| Compound | Theory | Site-resolved spin magnetic moment of U [Bohr magnetons] |
|---|---|---|
| ThSi2-type uranium disilicide | LAK | 2.26 |